Task: estimate the r²SCAN+rVV10 result for CaV2W4S12 [P-31m].
Answer: total magnetic moment per atom 0.00 μB per atom

Q: What does r²SCAN with independent particles and HSE06's gap give for AlAs3Te6 [Cm] (gap: HSE06, wavelength: 2000, thickness: 500)?
A: The spread of the absorption onset energy E_onset between polarisations is 0.10 eV, the α(2000 nm) is 0.00 per μm, the photovoltaic efficiency limit for an absorber thickness of 500 nm is 17.7 % and the electronic contribution to the relative permittivity at the independent-particle level is 21.94.

Task: estimate the r²SCAN with the gap of HSE06, with independent particles result for Br1 Cl1 Ge1 [P3m1].
Answer: extinction coefficient κ of the film at a wavelength of 193 nm 2.05 and film refractive index at 193 nm 1.96

Task: estimate the Boltzmann equation in r²SCAN result for wulfenite (PbMoO4) [I41/a] (temperature: 300).
Answer: average κL at 300 K (BTE, r2SCAN) 1.33 W/m·K, minimum over directions of the lattice thermal conductivity κl at 300 K from r2SCAN Boltzmann transport 1.19 W/m·K, ratio of maximum to minimum directional lattice thermal conductivity at 300 K from the Boltzmann transport equation with the r2SCAN functional 1.17, r2SCAN BTE mode-averaged phonon linewidth normalized by frequency at 300 K 4.67 % and relative coherence contribution to the lattice thermal conductivity at 300 K (BTE, r2SCAN) 24.84 %
In experiments on it, the thermal conductivity is 1.5 W/(m K) (same along a and c).

Task: estimate the strained cells' stresses (r²SCAN) result for Ba1 O3 Pd2 [I41/amd] (temperature: 900, bands: hse06, carriers: electrons, doping: 19).
Answer: P-wave modulus M as provided to AMSET 148 GPa

Q: What does r²SCAN+rVV10 give for Nb2 O6 Pb1 [Amm2]?
A: The calculated Eg is 2.62 eV.

Q: What does HSE06, without spin-orbit coupling give for Al5C3N [P63/mmc]?
A: The calculated photodiode band gap is 2.31 eV.

Task: estimate the r²SCAN with the coupling to phonons result for C1 N2 Nb2 Sc1 [P-3m1] (spin-orbit: if heavy).
Answer: linear specific heat coefficient γel (r2SCAN, incl. any SOC correction) 6.60 mJ/(mol K²)

Q: What does r²SCAN+rVV10 give for Br1 In1 O3 Te1 [Pnma]?
A: The ΔEf is -1.28 eV atom⁻¹.

Task: estimate the r2SCAN result for In1 N1 O1 Zn1 [Pca21].
Answer: largest principal value of the r2SCAN BTE lattice thermal conductivity tensor at 300 K 27.45 W/m·K

Task: estimate the r2SCAN result for Ba3 Bi3 La1 [R3c] (temperature: 300).
Answer: c-axis lattice thermal conductivity at 300 K from the Boltzmann transport equation with r2SCAN 0.99 W/m·K

Task: estimate the r2SCAN result for Ca2YCu2Si2S [P21/m].
Answer: total magnetic moment per atom 0.00 μB per atom